Computed values

At the LAK on r²SCAN geometries level, GaN (space group P63mc) doped with 2.7×10²¹ cm⁻³ Zn (6.25% of the Ga sublattice) (periodic array of neutral dopants, at the undoped r2SCAN lattice, no spin-orbit coupling) (remark: not checked against measurements) shows a magnetic moment per dopant atom of 0.43 Bohr magnetons, a magnetisation projected onto the Zn atom of 0.04 Bohr magnetons and a local magnetic moment on the neighbors of Zn of 0.26 Bohr magnetons.
According to HSE06 on r²SCAN geometries, 4H-SiC (P63mc) with Al on 2.08% of the C sites (1.0×10²¹ cm⁻³) (periodic array of neutral dopants, site beside 4 Si (hexagonal), at the undoped r2SCAN lattice, site symmetry 3m, no spin-orbit coupling) (remark: not checked against measurements; another form is close in energy, and other methods may prefer it) has a magnetic moment per dopant atom of 1 Bohr magnetons, a magnetisation projected onto the Al atom of 0.14 Bohr magnetons and a local magnetic moment on the neighbors of Al of 0.20 Bohr magnetons.